Calculated properties

Crystal, Space group, System, Functional, Remark, Cleaving energy [J m-2]
Sn2SSe, Amm2, "sheet, 2 layers", rev-vdW-DF2, -, 0.50
monoclinic NbSeSBr₂, C2/m, "free-standing 2D crystal, 1 layer", PBE+D3(BJ), -, 0.29
monoclinic HfSnSe₄, C2/m, "free-standing 2D crystal, 2 layers", PET-MAD-S 1.6+D3(BJ) (machine-learned potential), -, 0.32
hexagonal graphite (carbon), -, "free-standing 2D crystal, 2 layers", rev-vdW-DF2, -, 0.39
molybdic oxide-II, -, "free-standing 2D crystal, 2 layers", vdW-DF2, -, 0.39
monoclinic Bi₂Sb₂SeTe₅, Pm, "free-standing 2D crystal, 2 layers", PET-OMat-S+D3(BJ) (machine-learned potential), -, 0.37
YCl, R-3m, "sheet, 3 layers", PBE+D3(BJ), -, 0.24
tetragonal LaOBiS₂, -, "free-standing 2D crystal, 1 layer", PBE+D3, -, 0.75
rhombohedral GaTe (gallium(II) telluride), R3m, "free-standing 2D crystal, 3 layers", PET-OMat-S+D3(BJ) (machine-learned potential), -, 0.32
4H-tin(IV) sulfide, -, "free-standing 2D crystal, 1 layer", LDA, -, 0.17
FeS, P4/nmm, "sheet, 1 layer", PBE+D3(BJ), -, 0.49
CdI2-type magnesium iodide, P-3m1, "free-standing 2D crystal, 2 layers", LDA, -, 0.14
tetragonal MoOS, P4/nmm, "free-standing 2D crystal, 2 layers", PBE+D3(BJ), -, 0.59
trigonal WSSe, P-3m1, "free-standing 2D crystal, 4 layers", PBE+D3(BJ), -, 0.57
monoclinic MoSe₂ (molybdenum diselenide), P2₁/m, "free-standing 2D crystal, 1 layer", SevenNet-0+D3(BJ) (machine-learned potential), doubtful, 0.53
rhombohedral In₂TeSe, R3m, "free-standing 2D crystal, 3 layers", PBE+D3(BJ), -, 0.33